At the r2SCAN with HSE06 band edges level, Mn substituting for Ti (Mn_Ti) in PZT 50/50 in R3m (Δμ_i = 0 for all elements, relative to the elemental phases) (remark: not checked against measurements) shows a formation energy with the Fermi level at midgap of 4.16 eV and a lowest-formation-energy charge state at midgap of 0.00 e.
According to HSE, Sb substituting for S (Sb_S) in rock-salt lead(II) sulfide (Δμ_i = 0 for all elements, relative to the elemental phases) (remark: not checked against measurements) has a formation energy with the Fermi level at midgap of 1.91 eV, a lowest-formation-energy charge state at midgap of -1 e and a formation energy in the -1 charge state with the Fermi level at the valence band maximum of 2.31 eV.
According to HSE, Cr substituting for Zn (Cr_Zn) in ordered Mg0.5Zn0.5O in Pmc2_1 (ordered structure, atoms exchanged with the bulk elements) (remark: a hybrid suits this metal reservoir poorly; not checked against measurements) has a formation energy with the Fermi level at midgap of -0.96 eV, a lowest-formation-energy charge state at midgap of 1 e, a formation energy in the +2 charge state with the Fermi level at the valence band maximum of -4.57 eV, a formation energy in the +1 charge state with the Fermi level at the valence band maximum of -2.90 eV and a formation energy in the 0 charge state with the Fermi level at the valence band maximum of 0.42 eV.
According to HSE, interstitial Cr in GaAl3P4 in P-43m (an ordered alloy, with the pure elements as reservoirs) (remark: a lower state may be missing; a hybrid suits this metal reservoir poorly; not checked against measurements) has a formation energy with the Fermi level at midgap of 1.18 eV, a lowest-formation-energy charge state at midgap of 1 e, a formation energy in the +2 charge state with the Fermi level at the valence band maximum of -0.13 eV, a formation energy in the +1 charge state with the Fermi level at the valence band maximum of 0.02 eV and a formation energy in the 0 charge state with the Fermi level at the valence band maximum of 2.26 eV.
At the r2SCAN with HSE06 band edges level, Mg substituting for Ti (Mg_Ti) in rhombohedral BTO (Δμ_i = 0 for all elements, relative to the elemental phases) (remark: not checked against measurements) shows a formation energy with the Fermi level at midgap of 3.75 eV and a lowest-formation-energy charge state at midgap of -2 e.
According to rev-vdW-DF2 with HSE06 band edges, Pd substituting for Zr (Pd_Zr) in zircon-type ZrSiO4 (Δμ_i = 0 for all elements, relative to the elemental phases) (remark: not checked against measurements) has a formation energy with the Fermi level at midgap of 11.66 eV and a lowest-formation-energy charge state at midgap of -1 e.
At the HSE level, Sn on Al's site in InAl3P4 in P-43m (an ordered alloy, with the pure elements as reservoirs) (remark: a lower state may be missing; not checked against measurements) shows a formation energy with the Fermi level at midgap of 1.46 eV, a lowest-formation-energy charge state at midgap of 1 e and a formation energy in the +1 charge state with the Fermi level at the valence band maximum of 0.26 eV.
According to r2SCAN with HSE06 band edges, K substituting for Zr (K_Zr) in ordered Hf0.5Zr0.5O2 in P2_1 (ordered structure, atoms exchanged with the bulk elements) (remark: not checked against measurements) has a formation energy with the Fermi level at midgap of 8.20 eV and a lowest-formation-energy charge state at midgap of -3 e.
At the rev-vdW-DF2 with HSE06 band edges level, interstitial O in zinc-blende ZnS in F-43m (with the pure elements as reservoirs) (remark: a lower state may be missing; not checked against measurements) shows a formation energy with the Fermi level at midgap of 0.20 eV and a lowest-formation-energy charge state at midgap of 0.00 e.
At the r2SCAN with HSE06 band edges level, Er substituting for Si (Er_Si) in silicon carbodiimide nitride in Aea2 (Δμ_i = 0 for all elements, relative to the elemental phases) (remark: not converged with the cell's size; the guest's 4f shell is frozen; not checked against measurements) shows a formation energy with the Fermi level at midgap of 0.09 eV and a lowest-formation-energy charge state at midgap of -1 e.
At the rev-vdW-DF2 with HSE06 band edges level, Re substituting for Ta (Re_Ta) in anosovite-type tantalum(V) nitride (8f position, 6-fold N coordination at mean distance 2.09 Å, μ_i set to the elemental phases) (remark: not checked against measurements) shows a formation energy with the Fermi level at midgap of 3.45 eV and a lowest-formation-energy charge state at midgap of 2 e.
At the HSE level, Gd substituting for Mo (Gd_Mo) in 2H-molybdenum diselenide (Δμ_i = 0 for all elements, relative to the elemental phases) (remark: a hybrid suits this metal reservoir poorly; the guest's 4f shell is frozen; not checked against measurements) shows a formation energy with the Fermi level at midgap of 0.14 eV, a lowest-formation-energy charge state at midgap of -1 e, a formation energy in the 0 charge state with the Fermi level at the valence band maximum of 0.56 eV, a formation energy in the -1 charge state with the Fermi level at the valence band maximum of 0.85 eV, a formation energy in the -2 charge state with the Fermi level at the valence band maximum of 1.60 eV and a formation energy in the -3 charge state with the Fermi level at the valence band maximum of 2.94 eV.
According to HSE, Hf substituting for Ga (Hf_Ga) in luzonite-type Ga0.75Al0.25As (ordered structure, atoms exchanged with the bulk elements) (remark: a hybrid suits this metal reservoir poorly; not checked against measurements) has a formation energy with the Fermi level at midgap of 0.71 eV, a lowest-formation-energy charge state at midgap of 1 e, a formation energy in the +1 charge state with the Fermi level at the valence band maximum of -0.12 eV and a formation energy in the 0 charge state with the Fermi level at the valence band maximum of 1.23 eV.
At the r2SCAN with HSE06 band edges level, Au substituting for Ti (Au_Ti) in cubic STO in Pm-3m (Δμ_i = 0 for all elements, relative to the elemental phases) (remark: not checked against measurements) shows a formation energy with the Fermi level at midgap of 11.21 eV and a lowest-formation-energy charge state at midgap of 1 e.
According to r2SCAN with HSE06 band edges, Pb on B's site in cubic BAs in F-43m (with the pure elements as reservoirs) (remark: not converged with the cell's size; not checked against measurements) has a formation energy with the Fermi level at midgap of 5.00 eV and a lowest-formation-energy charge state at midgap of 1 e.
According to rev-vdW-DF2 with HSE06 band edges, Br substituting for O (Br_O) in α-molybdenum(VI) oxide in Pnma (4c Wyckoff site, 1 Mo neighbors at an average of 1.67 Å, chemical potentials referenced to the elemental phases (Δμ_i = 0)) (remark: a lower state may be missing; not converged with the cell's size; not checked against measurements) has a formation energy with the Fermi level at midgap of 1.99 eV and a lowest-formation-energy charge state at midgap of 1 e.
According to HSE, Gd substituting for Sb (Gd_Sb) in orthorhombic antimony triselenide in Pnma (4c Wyckoff site, 6 Se neighbors at an average of 2.95 Å, chemical potentials referenced to the elemental phases (Δμ_i = 0)) (remark: the guest's 4f shell is frozen; not checked against measurements) has a formation energy with the Fermi level at midgap of -4.47 eV, a lowest-formation-energy charge state at midgap of 0.00 e, a formation energy in the +2 charge state with the Fermi level at the valence band maximum of -5.14 eV, a formation energy in the 0 charge state with the Fermi level at the valence band maximum of -4.47 eV and a formation energy in the -2 charge state with the Fermi level at the valence band maximum of -1.71 eV.
At the r2SCAN with HSE06 band edges level, Ba substituting for In (Ba_In) in ordered In0.125Al0.875N in Cm (ordered structure, atoms exchanged with the bulk elements) (remark: not converged with the cell's size; not checked against measurements) shows a formation energy with the Fermi level at midgap of 3.99 eV and a lowest-formation-energy charge state at midgap of -1 e.
At the r2SCAN with HSE06 band edges level, the Ar interstitial (Ar_i) in cubic lanthana (Δμ_i = 0 for all elements, relative to the elemental phases) (remark: a lower state may be missing; not checked against measurements) shows a formation energy with the Fermi level at midgap of 2.82 eV and a lowest-formation-energy charge state at midgap of 0.00 e.
At the HSE level, K substituting for Bi (K_Bi) in rhombohedral bismuth(III) telluride (Δμ_i = 0 for all elements, relative to the elemental phases) (remark: not checked against measurements) shows a formation energy with the Fermi level at midgap of -0.68 eV, a lowest-formation-energy charge state at midgap of -2 e, a formation energy in the 0 charge state with the Fermi level at the valence band maximum of -0.04 eV and a formation energy in the -2 charge state with the Fermi level at the valence band maximum of 0.19 eV.
At the r2SCAN+rVV10 with HSE06 band edges level, the Ag interstitial (Ag_i) in ordered GeSe0.75S0.25 in P-1 (ordered structure, atoms exchanged with the bulk elements) (remark: a lower state may be missing; not checked against measurements) shows a formation energy with the Fermi level at midgap of 1.22 eV and a lowest-formation-energy charge state at midgap of 1 e.
At the r2SCAN+rVV10 with HSE06 band edges level, Ge substituting for Sb (Ge_Sb) in BiSbTe3 in P2/m (ordered structure, atoms exchanged with the bulk elements) (remark: an unsure finite-size correction; not checked against measurements) shows a formation energy with the Fermi level at midgap of 0.18 eV and a lowest-formation-energy charge state at midgap of -1 e.
At the r2SCAN with HSE06 band edges level, Co substituting for Mg (Co_Mg) in ordered Mg0.125Zn0.875Se in F-43m (ordered structure, atoms exchanged with the bulk elements) (remark: not checked against measurements) shows a formation energy with the Fermi level at midgap of 2.17 eV and a lowest-formation-energy charge state at midgap of 0.00 e.
According to r2SCAN with HSE06 band edges, the Fe interstitial (Fe_i) in ordered Ga0.875Al0.125As in F-43m (ordered structure, atoms exchanged with the bulk elements) (remark: a lower state may be missing; not checked against measurements) has a formation energy with the Fermi level at midgap of 2.33 eV and a lowest-formation-energy charge state at midgap of 1 e.
According to r2SCAN with HSE06 band edges, Br substituting for Se (Br_Se) in ordered Mg0.25Zn0.75Se in P-43m (ordered structure, atoms exchanged with the bulk elements) (remark: not checked against measurements) has a formation energy with the Fermi level at midgap of 0.09 eV and a lowest-formation-energy charge state at midgap of 1 e.
According to HSE, N substituting for Sb (N_Sb) in ordered AlSb0.125As0.875 in F-43m (ordered structure, atoms exchanged with the bulk elements) (remark: not checked against measurements) has a formation energy with the Fermi level at midgap of -0.77 eV, a lowest-formation-energy charge state at midgap of 0.00 e and a formation energy in the 0 charge state with the Fermi level at the valence band maximum of -0.77 eV.
At the HSE level, Pb substituting for Mg (Pb_Mg) in ordered Mg0.5Zn0.5Se in P-4m2 (ordered structure, atoms exchanged with the bulk elements) (remark: not checked against measurements) shows a formation energy with the Fermi level at midgap of 2.91 eV, a lowest-formation-energy charge state at midgap of 0.00 e, a formation energy in the +2 charge state with the Fermi level at the valence band maximum of 0.97 eV, a formation energy in the +1 charge state with the Fermi level at the valence band maximum of 1.68 eV and a formation energy in the 0 charge state with the Fermi level at the valence band maximum of 2.91 eV.
At the rev-vdW-DF2 with HSE06 band edges level, Nb on B's site in zinc-blende BP in F-43m (with the pure elements as reservoirs) (remark: not converged with the cell's size; not checked against measurements) shows a formation energy with the Fermi level at midgap of 5.51 eV and a lowest-formation-energy charge state at midgap of 0.00 e.
According to r2SCAN with HSE06 band edges, Se substituting for O (Se_O) in tetragonal PTO in P4mm (substitution at the 1b Wyckoff site, 1-fold coordinated by titanium, mean distance 1.76 Å, chemical potentials set to those of the pure elements) (remark: not checked against measurements) has a formation energy with the Fermi level at midgap of 4.03 eV and a lowest-formation-energy charge state at midgap of 0.00 e.
According to rev-vdW-DF2 with HSE06 band edges, Bi substituting for Te (Bi_Te) in ordered Mg0.75Cd0.25Te in P-43m (ordered structure, atoms exchanged with the bulk elements) (remark: not checked against measurements) has a formation energy with the Fermi level at midgap of 2.30 eV and a lowest-formation-energy charge state at midgap of -1 e.
At the HSE level, K substituting for As (K_As) in monoclinic arsenic selenide in P2_1/c (Wyckoff 4e, CN = 3 (Se), ⟨d⟩ = 2.42 Å, μ = μ(pure element) for each species) (remark: not checked against measurements) shows a formation energy with the Fermi level at midgap of -0.98 eV, a lowest-formation-energy charge state at midgap of 0.00 e, a formation energy in the 0 charge state with the Fermi level at the valence band maximum of -0.98 eV and a formation energy in the -2 charge state with the Fermi level at the valence band maximum of 1.88 eV.
At the r2SCAN with HSE06 band edges level, As substituting for N (As_N) in Al7BN8 in Cm (ordered alloy, 2a site coordinated by 1 B and 3 Al at an average distance of 1.83 Å, chemical potentials set to those of the pure elements) (remark: not converged with the cell's size; not checked against measurements) shows a formation energy with the Fermi level at midgap of 5.41 eV and a lowest-formation-energy charge state at midgap of 0.00 e.